Simulation summary

According to revPBE, wakefieldite (CeVO<sub>4</sub>) has a highest spin moment of any atom of 0.728 Bohr magnetons. According to PBEsol, ordered In<sub>0.75</sub>Al<sub>0.25</sub>N (Pm, #6) has a calculated E<sub>g</sub> of 0.4 eV.